First-principles data

- Si(100)-2×1 fully covered by H–Si–Si–NH2 dimers with the same orientation along the row, reaction Ru(tmm)(CO)3 → Ru(tmm)(CO)2* + CO (Ru(tmm)(CO)3 = tricarbonyl(trimethylenemethane)ruthenium) at a full inhibitor layer of butanethiol (bound by BuSH + NH2* → C4H9S* + NH3; 3.4 per nm²), less one molecule per cell,, 1.18 nm² surface unit cell, gas-phase pressure of 10 Pa: transition-state theory on HSE06-D3(BJ)//r2SCAN+rVV10 (remark: not checked against measurements; an unconfirmed saddle; with estimated vibrations) common logarithm of the forward reaction rate coefficient (per second, from the adsorbed state) at 250 °C -4.6
- amorphous SiO2 with 4.1 OH/nm², reaction CoCp(CO)2 → Co(C5H5)(CO)* + CO (CoCp(CO)2 = dicarbonyl(cyclopentadienyl)cobalt) at a full inhibitor layer of bis(dimethylamino)dimethylsilane (bound by SiMe2(NMe2)2 + H* → SiC4H12N* + C2H7N; 2.1 per nm²), less one molecule per cell,, 1.45 nm² surface unit cell, gas-phase pressure of 10 Pa: transition-state theory on ωB97M-V//r2SCAN+rVV10 (remark: not checked against measurements; one patch of a glass that a learned potential made; the reference layer relaxed to a lower form; the slab has a lower form; with estimated vibrations) common logarithm of the forward reaction rate coefficient (per second, from the adsorbed state) at 250 °C -2.9
- pristine Ru(0001), reaction [C6H5N]H* + NiCp2 → [C6H5N]Ni(C5H5)* + CpH (NiCp2 = bis(cyclopentadienyl)nickel) at a full inhibitor layer of aniline (bound by aniline → C6H6N* + ½ H2; 1.9 per nm²), less one molecule per cell,, 1.57 nm² surface unit cell, gas-phase pressure of 10 Pa: transition-state theory on rev-vdW-DF2//r2SCAN+rVV10 (remark: not checked against measurements; a higher saddle may lie on the way; a spectator ligand has slipped on or left its metal; its electronic state is in doubt; with estimated vibrations) common logarithm of the forward reaction rate coefficient (per second, from the adsorbed state) at 250 °C -9.5
- W native oxide, modeled as a-WO3 with 4.1 OH/nm², reaction O-H* + MoCl5 → O-MoCl4* + HCl at a full inhibitor layer of ethanol (bound by EtOH + OH* → C2H5O* + H2O; 3.4 per nm²), less one molecule per cell,, 1.46 nm² surface unit cell, gas-phase pressure of 10 Pa: transition-state theory on rev-vdW-DF2//r2SCAN+rVV10 (remark: not checked against measurements; a lower path may exist; from a constrained structure, not a true saddle; one patch of a glass that a learned potential made; the products lie above the transition state; with estimated vibrations) common logarithm of the forward reaction rate coefficient (per second, from the adsorbed state) at 400 °C 5.2
- aminated m-HfO2(001) (3.8 μ-NH2 and 3.8 μ-OH per nm²), reaction Mo(CO)6 → MoC6O6* (in which its C bonds to the surface's O), 1.06 nm² surface unit cell, gas-phase pressure of 10 Pa: transition-state theory on HSE06-D3(BJ)//r2SCAN+rVV10 (remark: r2SCAN+rVV10 missed its lab check on sticking probabilities; the slab has a lower form; with estimated vibrations) common logarithm of the forward reaction rate coefficient (per second, from the adsorbed state) at 250 °C 5.4
- pristine W(110), reaction [C2H3O2]* + Hf(MeCp)2Me2 → Me* + [C2H3O2]Hf(MeCp)2Me* (Hf(MeCp)2Me2 = dimethylbis(methylcyclopentadienyl)hafnium) at a full inhibitor layer of acetic acid (bound by AcOH → C2H3O2* + ½ H2; 7.4 per nm²), 1.48 nm² surface unit cell, gas-phase pressure of 10 Pa: transition-state theory on optB88-vdW//r2SCAN+rVV10 (remark: not checked against measurements; from a constrained structure, not a true saddle; its electronic state is in doubt; with estimated vibrations) common logarithm of the forward reaction rate coefficient (per second, from the adsorbed state) at 250 °C -54.1
- bare Cu(111), reaction RuO4 → RuO3* + O* at a full inhibitor layer of butyltrihydroxysilane (bound by Si(nBu)(OH)3 → SiC4H11O3* + ½ H2; 5.4 per nm²), less one molecule per cell,, 1.48 nm² cell, gas at 10 Pa: transition-state theory on optB88-vdW//r2SCAN+rVV10 (remark: not checked against measurements; from a constrained structure, not a true saddle; the inhibitors move aside, over an unknown barrier; the rate leaves out the wait in a deeper state, so may be far too fast; the reference layer relaxed to a lower form; the top may be a constrained point on the way into the layer; with estimated vibrations) common logarithm of the forward reaction rate coefficient (per second, from the adsorbed state) at 250 °C 4.3
- pristine Mo(110), reaction MoCl5 → MoCl4* + Cl* at a full inhibitor layer of (dimethylamino)dimethyl(3,3,3-trifluoropropyl)silane (bound by SiMe2(C2H4CF3)(NMe2) → SiC7H15NF3* + ½ H2; 2.0 per nm²), 1.54 nm² surface unit cell, gas-phase pressure of 10 Pa: transition-state theory on optB88-vdW//r2SCAN+rVV10 (remark: not checked against measurements; from a constrained structure, not a true saddle; the adsorbed precursor is ionized, so this holds only at about one per cell; the top may be a constrained point on the way into the layer; with estimated vibrations) common logarithm of the forward reaction rate coefficient (per second, from the adsorbed state) at 400 °C 4.4
- wurtzite-type CoO(0001) surface with a bridging OH coverage of 5.7 nm⁻² (model of the native oxide of Co), reaction O-H* + Ru(tmm)(CO)3 → O-Ru(CO)3(tmm·H)* (Ru(tmm)(CO)3 = tricarbonyl(trimethylenemethane)ruthenium) at a full inhibitor layer of 3-hexyne (bound by hexyne + H* → C6H11*; 2.8 per nm²), less one molecule per cell,, 1.40 nm² surface unit cell, gas-phase pressure of 10 Pa: transition-state theory on optB88-vdW//r2SCAN+rVV10 (remark: not checked against measurements; this method nearly closes the oxide's gap; with estimated vibrations) common logarithm of the forward reaction rate coefficient (per second, from the adsorbed state) at 250 °C 1.0
- Si0.5Ge0.5(100)-(2×1):H (1 H per dimer atom), reaction Ge-H* + SiH3Cl → Ge-SiH3* + HCl, 1.22 nm² surface unit cell, gas-phase pressure of 10 Pa: transition-state theory on ωB97M-V//r2SCAN+rVV10 (remark: r2SCAN+rVV10 missed its lab check on sticking probabilities; one random arrangement of the alloy; with estimated vibrations) common logarithm of the forward reaction rate coefficient (per second, from the adsorbed state) at 250 °C -5.4
- native oxide of molybdenum, modeled as amorphous MoO3 with 4.1 OH per nm², reaction O-[C4H12NSi]* + MoCl5 → O-MoCl4* + [C4H12NSi]Cl at a full inhibitor layer of bis(dimethylamino)dimethylsilane (bound by SiMe2(NMe2)2 + H* → SiC4H12N* + C2H7N; 2.0 per nm²), less one molecule per cell,, 1.46 nm² surface unit cell, gas-phase pressure of 10 Pa: transition-state theory on HSE06-D3(BJ)//r2SCAN+rVV10 (remark: not checked against measurements; an unconfirmed saddle; one patch of a glass that a learned potential made; with estimated vibrations) common logarithm of the forward reaction rate coefficient (per second, from the adsorbed state) at 400 °C 0.3
- NiAl (110), bare, reaction Hf(MeCp)2Me(OMe) → Hf(MeCp)2(OMe)* + Me* (Hf(MeCp)2Me(OMe) = methoxo(methyl)bis(methylcyclopentadienyl)hafnium), 0.92 nm² surface unit cell, gas-phase pressure of 10 Pa: transition-state theory on optB88-vdW//r2SCAN+rVV10 (remark: r2SCAN+rVV10 missed its lab check on sticking probabilities; with estimated vibrations) common logarithm of the forward reaction rate coefficient (per second, from the adsorbed state) at 250 °C -0.2